Simulation summary

Formula  Space group  Case  Method  Remark  Result  experiment
Li2Ge2Te3  C2/m, No. 12  -  PET-MAD-S 1.6 (machine-learned potential)  -  heat of formation -0.4 eV per atom  -
Ca3HfZrO7  I4mm, No. 107  -  MACE-MPA-0 (machine-learned potential)  without LO-TO splitting  maximum zone-center phonon frequency (no LO-TO splitting) 787 1/cm  -
InGaS3  Cmc21  -2.4% biaxial strain in the (010) plane  r²SCAN+D3(BJ)  -  first-shell S bond distance (max.) 2.638 Å; perpendicular strain ε⊥ along the (010) normal 1.988 %  -
MnNi8Cu2  C2/m, No. 12  -  HSE06  -  calculated E_gap 0.0 eV  -
Ga3BP4  I-42m, No. 121  at p = 3 GPa  r2SCAN  -  ΔV/V -2.723 %  -
Mg2Zn3SeSTe3  C2221, No. 20  -  PBEsol+U  doubtful  reciprocal of the direction-averaged inverse hole effective mass 0.340 mₑ  -
MnIrBi3  Cmmm  -  PBEsol  -  V/N 24 Å3/atom  -
Mg2Zn2S2TeSe  Pm, No. 6  in the unit cell of Mg2Cd2S2TeSe  HSE06  -  nearest-neighbor distance averaged over all atoms 2.548 Å; average distance from the Zn site to its 4 nearest neighbors 2.581 Å  -
ScSb3Se4Te2  -  two-dimensional crystal, uniaxial strain εyy = +2%, y in-plane and ⊥ shortest lattice vector  r2SCAN  -  conduction-band effective mass 0.20 mₑ  -
NbTe2  Pa-3, No. 205  -  OFR2  doubtful: it includes the strain energy of another functional's geometry  structural energy difference relative to the C2/m form 397.5 meV atom⁻¹  -
TaRhNi4  F-43m  -1% biaxial strain in the (111) plane  HSE06  -  mean density of states in a window of roughly ±0.2 eV centred on EF 0.607 states/eV per atom; ΔE vs. the undeformed cell 3.422 meV atom⁻¹; average in-plane stress (σxx + σyy)/2 (tensile > 0) -4.727 GPa  -
MnSnSe4  P2/m, No. 10  ferromagnetic alignment  r²SCAN+rVV10  -  mean density of states in a window of roughly ±0.4 eV centred on EF 0.241 states/eV per atom; spin polarization near the Fermi level 36.74 %; max. atomic spin moment ms 3.344 μ_B  -
Ta3Mo5  Imm2, No. 44  -  r2SCAN  -  mean density of states in a window of roughly ±0.2 eV centred on EF 0.477 states/eV per atom  -
Sc2SiSe  R-3m, No. 166  +3% uniaxial deformation along [11-20]  PBEsol  -  mean density of states in a window of roughly ±0.2 eV centred on EF 0.267 states/eV per atom; average vF 4.787 10⁵ m/s; ΔE vs. the undeformed cell 4.487 meV atom⁻¹; applied uniaxial stress (σ > 0 for tension) 2.559 GPa  -
GeSc2S4  Cccm  -  PET-OMAD-S (machine-learned potential)  -  G_Hill 42.05 GPa; E_VRH 105.4 GPa; highest zone-center phonon frequency of the computed cell 336.3 1/cm; ΔE relative to the I-4m2 configuration 10.02 meV atom⁻¹; Poisson's ratio (Voigt–Reuss–Hill average) 0.253; longitudinal acoustic velocity (polycrystalline average) 6.065 km s⁻¹  -
Ca2PbCl6  P-31m  -  HSE06+D3  -  length of lattice vector a 7.259 Å; lattice constant c 5.893 Å; mass density 3.088 g/cc; nearest-neighbor distance averaged over all atoms 2.774 Å; distance from calcium to the closest atom in its first coordination shell 2.759 Å; first-shell Ca bond distance (max.) 2.759 Å  -
SrLu2HfO6  R-3  on the lattice of SrLa2HfO6  DD-RSH-CAM  -  calculated minimum direct energy gap 6.163 eV  -
RbSbTe2  R3m, No. 160  -  vdW-DF2  -  B0 24 GPa  -
Mn3Fe2Pd  P3m1, No. 156  -  revTPSS  not the ground state  net magnetic moment μ 2.8 μB per atom  -
Ti4AuC2As  P-6m2  -  vdW-DF2  -  calculated E_gap 0.0 eV  -
CsRbCdFeH6  P3m1, No. 156  -  HSE06  -  conduction-band effective mass 1.07 mₑ  -
Cd2Hg6S5Te3  P3m1  -  HSE06  -  calculated E_gap 0.0 eV  -
Ag2GeTe3  Cmc21, No. 36  -4.5% isotropic strain within the (100) plane  r2SCAN  -  calculated minimum direct energy gap 0.302 eV  -
C16H4Cl4N4  P-1, No. 2  +0.5% isotropic strain within the (001) plane  r²SCAN+D3(BJ)  doubtful  reciprocal of the direction-averaged inverse hole effective mass 1.546 mₑ  -
TiSiO4  Pmmm  -3% biaxial strain in the (001) plane  PBEsol  without LO-TO splitting  maximum zone-center phonon frequency (no LO-TO splitting) 952 1/cm  -
MnAs  P63/mmc, No. 194  -  PBEsol  -  mass density 7.294 g/cc; nearest-neighbor distance averaged over all atoms 2.458 Å; length of lattice vector a 3.573 Å; lattice constant c 5.349 Å; average distance from the Mn site to its 8 nearest neighbors 2.512 Å  density = 6.18 g/cm³, a = 3.72 Å (hP4)
Zr2CdN  Cmcm, No. 63  -  MACE-MPA-0 (machine-learned potential)  -  lowest optical phonon frequency at Γ (imaginary shown as negative) 62.80 1/cm  -
SnGe5Se12  C2, No. 5  -1% uniaxial deformation along [100]  MACE-MPA-0+D3(BJ) (machine-learned potential)  -  V/N 28 Å3/atom  -
KMnF2Cl2  P4/mmm, No. 123  -  PBEsol  -  V/N 20 Å3/atom  -
Pt4NiAl2Co3  Amm2  -  MACE-MPA-0 (machine-learned potential)  -  heat of formation -0.4 eV per atom  -
VGa2  P6222  -  r²SCAN+rVV10  -  heat of formation 0.0 eV per atom  -
Sr2OTe  P4/nmm, No. 129  -  DD-r²SCANH  -  calculated E_gap 3.4 eV  -